According to BEEF-vdW, La2YNi2 [Cmmm] has a computed band gap of 0.0 eV.